Compound & Symmetry & System & Functional & Remark & Result \\
\hline
layered hexagonal GaN doped with 16.7 cat% Lu, held flat & - & ε$_{xx}$ = ε$_{yy}$ = +3% referred to the wurtzite phase's (0001) plane, one SQS realization, Ga$_{40}$Lu$_8$N$_{48}$ & GGA-PBEsol & not checked against measurements & energy relative to the wurtzite film 296.3 meV per formula unit \\
gaseous SiMeF3 & - & name: trifluoro(methyl)silane & PBE0-D3(BJ)//ωB97X-D3(BJ) & not checked against measurements; the ion is at best metastable & anion vertical detachment energy 1.66 eV \\
B-tantalum pentoxide & No. 15 & substitutional Ti on the Ta site (TiTa), μ$_i$ = μ$_i$(pure element) for every species & rev-vdW-DF2 with HSE06 band edges & not checked against measurements & formation energy with Fermi level in mid gap 0.69 eV; most stable charge with Fermi level in mid gap -1 e \\
gaseous Pb(OH) & - & name: hydroxolead & ωB97X-D3(BJ) & - & Hirshfeld charge on the Pb atom 0.30 e; Hirshfeld charge on the hydroxo ligand -0.30 e; Hirshfeld spin population on the Pb atom 0.95; Hirshfeld spin population on the hydroxo ligand 0.04 \\
alpha-alumina & - & C–H defect pair ($\mathrm{C_{Al}}$–$\mathrm{H_{i}}$), charge -1, spin 1/2, about C1 symmetry, nucleus: O with 3 Al at 1.75 to 1.83 Å, 2.31 Å from the atom with the most spin & PBEsol on HSE06 geometries & this charge is never the stable one & isotropic ¹⁷O hyperfine coupling a -40.6 MHz; axial ¹⁷O hyperfine coupling b (A∥ = a + 2b) -12.1 MHz; quadrupole coupling eQVzz/h of ¹⁷O 3.09 MHz; net spin on the atom (in its Voronoi cell) 0.074 electrons \\
SiBrI on Si-terminated Mo$_3$Si(110) & - & - & r2SCAN+rVV10//rev-vdW-DF2 & the same calculation in rev-vdW-DF2 missed its lab check; some starts fell apart, so it may be short-lived & formation energy (against HBr(g), SiH4(g), HI(g) and H2(g)) -2.85 eV \\
free-standing Hf$_{0.5}$Zr$_{0.5}$O$_2$ slab (parent phase: polar orthorhombic Pca21, orientation: (100), cation layers: 8) & - & P ∥ c, alternating Hf/Zr planes, unpassivated & one-shot HSE06 on r2SCAN+rVV10 orbitals and geometries & not checked against measurements; the k-mesh can miss a band edge & ionisation energy (polarization's positive face) 8.06 eV; ionisation energy (polarization's negative face) 8.36 eV; electron affinity (polarization's positive face) 3.04 eV; electron affinity (polarization's negative face) 3.33 eV; calculated band gap (counting any surface states) 5.02 eV \\
the gas-phase dissociation C2H6 → CH3 + CH3 & - & parent molecule: ethane & r2SCAN-D4//ωB97X-D3(BJ) & not checked against measurements & bond dissociation energy at 0 K 3.45 eV \\
CO on Ru(0001) with 5.9 preadsorbed Cl atoms per nm² & - & 1.02 nm² of surface per periodic cell & r2SCAN+rVV10//rev-vdW-DF2 & the same calculation in rev-vdW-DF2 missed its lab check on clean surfaces & adsorption energy (negative if bound) -2.10 eV; change in adsorption energy from the clean surface (positive if weaker) 0.12 eV \\
chlorinated rutile TiO2(110), with 2.6 terminal Cl and 2.6 bridging Cl per nm² & - & surface O atom (bonded to 2 Ti; 1.2 Å below the surface's top heavy atom; one of 3 alike) & r2SCAN ΔSCF on r2SCAN+rVV10 geometries & its lab check passed, but had no case like this & core-level O 1s binding energy (from the vacuum level, calibrated to one measured line) 536.30 eV; core-level O 1s binding-energy shift (relative to the substrate's own line) -0.28 eV; initial-state part of the O 1s shift (relative to the substrate's own line) -0.27 eV; final-state (screening) part of the O 1s shift (relative to the substrate's own line) -0.01 eV \\
InGaZnO$_4$ in the amorphous state & - & O atom (bonded to 1 In, 1 Ga and 2 Zn; 2.98 Å from the defect) at an O vacancy holding one H (charge -1; as H on metal; the missing O was bonded to 1 In, 2 Ga and 1 Zn; nearest metals Zn at 1.8 Å, Ga at 2.2 Å, Ga at 2.4 Å, In at 2.5 Å and Ga at 2.9 Å) & r2SCAN meta-GGA & not checked against measurements; a learned potential made the glass; it may ionize in a larger cell; metals trap two of the electrons, and in HSE06 such forms are almost never as stable as charge +1; includes a lasting rearrangement of the glass; without the cell's charged background, about 0.2 eV higher per unit of positive charge; with the core hole its sign may differ & initial-state O 1s binding-energy shift (relative to its element's mean in the defect-free film) 0.61 eV; initial-state O 1s binding-energy shift (relative to the same atom without the defect) 0.03 eV \\
O vacancy in the vicinity of the a-SiO$_2$/a-Hf$_{0.5}$Zr$_{0.5}$O$_2$ interface & - & with the Fermi level at the a-Hf$_{0.5}$Zr$_{0.5}$O$_2$ VBM and O$_2$ molecules as reference state, 2.7 Å into a-Hf$_{0.5}$Zr$_{0.5}$O$_2$ from interface 1, bonds to 2 hafnium and 1 zirconium & HISS & one site in one model; includes a wider rearrangement of the stack; not converged with the cell's size; not checked against measurements & formation energy (charge +1) 1.90 eV \\
the Σ5 (310)[001] symmetric tilt grain boundary in diamond-cubic C & - & - & r2SCAN meta-GGA & - & shortest C-C distance 1.50 Å \\
V_O+H complex in a-InZnO with In:Zn = 5:1 & - & 9 sites able to capture electrons sampled, E$_F$ − E$_{CBM}$ = 0 & HSE06 (relaxed in HSE06) & a learned potential made the glass; not checked against measurements & share of sites whose stable charge is +1 100 % \\
amorphous indium gallium zinc oxide with an atomic ratio of In:Ga:Zn = 5:1:6 & - & Zn atom (bonded to 5 O; 3.84 Å from the defect) at an O vacancy (charge +2; the missing O was bonded to 2 In and 1 Zn; nearest metals Zn at 2.1 Å, In at 2.4 Å, In at 2.4 Å, Zn at 3.0 Å and In at 3.3 Å) & LAK on r2SCAN geometries & such values missed their lab check; a learned potential made the glass; includes a lasting rearrangement of the glass & quadrupole coupling C_Q of ⁶⁷Zn 14.2 MHz \\
Si(OH)$_2$F-H + CH3CO3H reaction (Si–H oxidation, aqueous) & - & 3 more waters included explicitly, 1 mol dm⁻³ etchant, oxidation proceeds stepwise & LC-ωPBE-D3(BJ)/SMD//B3LYP-D4 & this method missed its lab check & Gibbs energy barrier at 25 °C (largest rise from the reactants or any minimum reached first) 112.2 kJ/mol; log10 of the Eyring rate per bond in s⁻¹ (25 °C, 1 mol/L of etchant) -6.9 \\
methylated amorphous SiO2 (a model of SiOCH), with 2.8 Si-CH3 and 1.4 OH per nm² & - & reaction O-H* + Ru(cymene)(chd) → O-Ru(chd)(cymene·H)* (Ru(cymene)(chd) = (1,3-cyclohexadiene)(p-cymene)ruthenium) at a full inhibitor layer of bis(dimethylamino)dimethylsilane (bound by SiMe2(NMe2)2 + H* → SiC4H12N* + C2H7N; 0.7 per nm²), 1.45 nm² cell & rev-vdW-DF2//r2SCAN+rVV10 & not checked against measurements; an unconfirmed saddle; one patch of a glass that a learned potential made; the slab may have a lower form & transition-state energy (relative to the separated reactants) 1.11 eV; activation barrier (from the adsorbed state) 1.87 eV; shift of the transition-state energy by the inhibitor (inhibited less uninhibited surface, each at its best site) 0.34 eV \\
single W atom on free-standing monolayer 1H-MoS$_2$ with a V_MoS3 vacancy complex (one Mo and three neighbouring S, cut from the upper face) & - & - & rev-vdW-DF2 on r2SCAN+rVV10 geometries & the same calculation in r2SCAN+rVV10 missed its lab check & binding energy (at its deepest site, against the free atom, positive if bound) 9.56 eV; energy relative to the free atom (at the transition state for passing through) -9.10 eV; energy relative to an adatom on the pristine sheet (at its deepest site) -7.42 eV; energy relative to an adatom on the pristine sheet (at the transition state for passing through) -6.97 eV \\
Ga DB (As_2O back-bonded) near Al$_2$O$_3$/In$_{0.5}$Ga$_{0.5}$As(001) with cation termination & - & 0.3 Å into the In0.5Ga0.5As from interface 2, the lower cation-terminated (001) face of In0.5Ga0.5As against Al2O3, Fermi level at the VBM of In0.5Ga0.5As, against H2 molecules & r2SCAN meta-GGA & one site in one model; not checked against measurements & formation energy from the H-passivated site (charge +1) -0.18 eV; formation energy from the H-passivated site (charge 0) 0.69 eV \\
aqueous cleavage of the Si-O bond of Si(OPO(OH)2)(OSiH3)2-OSiH3 (a cluster model of SiO2) by HF & - & 3 additional explicit water molecules, 1 M etchant, associative mechanism & ωB97M-V/C-PCM//B3LYP-D4 & this method missed its lab check & Gibbs energy barrier at 25 °C (largest rise from the reactants or any minimum reached first) 42.5 kJ/mol; log10 of the Eyring rate per bond in s⁻¹ (25 °C, 1 mol/L of etchant) 5.3 \\
the gas-phase insertion SiH(N(CH3)2)3 + SiH2 → CH3N(CH3)Si(N(CH3)2)(SiH3)N(CH3)CH3 & - & - & PW6B95-D3(BJ)//ωB97X-D3(BJ) & - & reaction enthalpy at 298 K -227.4 kJ/mol \\
splitting of surface-bound NH$_2$NH into surface-bound NH$_2$N and one hydrogen adatom on the (001) face of beta-Mo$_2$N terminated by molybdenum and nitrogen & - & - & r2SCAN+rVV10//rev-vdW-DF2 & the same calculation in rev-vdW-DF2 missed its lab check & activation barrier from the adsorbed reactant 1.36 eV \\
zincblende GeSi & - & B–vacancy defect pair (BSi–VSi), alloy with long-range order, defect charge -1, defect symmetry Cs & RPBE at r2SCAN's lattice & another spin is lower in r2SCAN & mean distance from B to 3 Ge neighbours (for the defect's B, 64-site cell, one k-point) 2.127 Å \\
scission of surface-bound CHCHCHCHCCHCHCH into surface-bound CHCHCHCHC and CHCHCH on the Al termination of θ-CuAl$_2$(001) & - & - & r2SCAN+rVV10//rev-vdW-DF2 & the same calculation in rev-vdW-DF2 missed its lab check; the surface itself rearranges & activation barrier from the adsorbed reactant 1.46 eV \\
surface-bound HN(CH$_3$)$_2$ on silicon-terminated tetragonal MoSi$_2$(112) & - & - & optB88-vdW//rev-vdW-DF2 & the same calculation in rev-vdW-DF2 missed its lab check on binding energies & harmonic free energy of adsorption at 10 Pa (200 °C) -0.12 eV; harmonic free energy of adsorption at 10 Pa (300 °C) 0.14 eV; harmonic free energy of adsorption at 10 Pa (400 °C) 0.39 eV \\
aqueous Si-Ge scission with OH⁻ as the etching species (SiH$_2$(GeH$_3$)-GeH$_3$ cluster for SiGe) & - & 3 additional explicit water molecules, 1 M etchant, associative mechanism & PBE0-D3(BJ)/SMD//B3LYP-D4 & this method missed its lab check; ωB97M-V's barriers for Ge and SiGe are far above those from measured etch rates & Gibbs energy barrier at 25 °C (largest rise from the reactants or any minimum reached first) 55.9 kJ/mol; log10 of the Eyring rate per bond in s⁻¹ (25 °C, 1 mol/L of etchant) 3.0 \\
bilayer of a-HfO$_2$ on top of a-InGaZnO$_4$ & - & Ga atom (bonded to 3 O at 1.80 to 1.82 Å and 1 F at 1.88 Å; bonded to the added F; 3.3 Å into the amorphous InGaZnO4 from the interface) at an O vacancy with added F (charge +1; 2.6 Å into the amorphous InGaZnO4 from the interface) in a stack & HSE06 ΔSCF & atoms' shifts narrowly missed their lab check; one small model of the interface; includes a wider rearrangement of the stack & core-level Ga 2p binding-energy shift (relative to the same atom without the defect) 0.82 eV \\
adsorbed Al(CH$_3$CH(CH$_2$)CH$_3$)Cl$_2$ on the Al-terminated (110) facet of Al$_3$Ti & - & - & optB88-vdW//rev-vdW-DF2 & the same calculation in rev-vdW-DF2 missed its lab check & adsorption energy (negative if bound) -1.94 eV; formation energy (against Al(s), CH4(g), HCl(g) and H2(g)) -1.80 eV \\
reaction TaI5(g) + 13/8 Si2Cl6(g) + 39/8 H2(g) → TaSi2(s) + 5/4 SiI4(g) + 39/4 HCl(g) & - & - & r2SCAN+rVV10//rev-vdW-DF2 & this method missed its lab check, putting depositions too far uphill & electronic reaction energy 6.30 eV; reaction free energy with each gas at 1 bar (200 °C) 3.78 eV; reaction free energy with each gas at 1 bar (300 °C) 3.27 eV; reaction free energy with each gas at 1 bar (400 °C) 2.76 eV \\
initially bare Si(100), with buckled dimers (p(2×2)), after adsorbing 6.8 H per nm² & - & removal of one surface atom as SiH4(g), 1.18 nm² cell & HSE06//r2SCAN+rVV10 & not checked against measurements; an upper bound & removal energy (at the easiest site found, with any ligands taken from the surface) 5.97 eV \\
N$_2$H$_4$ adsorption on isolated single-layer h-BN without a substrate & - & molecular adsorbate, areal density 0.74 nm⁻² & rev-vdW-DF2//r2SCAN+rVV10 & not checked against measurements & adsorption energy (negative if bound) -0.21 eV \\
bare (100) face of TiN & - & surface N atom (bonded to 5 Ti, and to Mo of the adsorbate; level with the adsorbate-free surface's top heavy atom) beside intact adsorbed MoF6, adsorption density 0.86 nm⁻² & r2SCAN ΔSCF on r2SCAN+rVV10 geometries & its lab check passed, but had no case like this & core-level N 1s binding energy (from the Fermi level, calibrated to one measured line) 397.25 eV; core-level N 1s binding-energy shift (relative to the substrate's own line) 0.03 eV; initial-state part of the N 1s shift (relative to the substrate's own line) 0.06 eV; final-state (screening) part of the N 1s shift (relative to the substrate's own line) -0.03 eV \\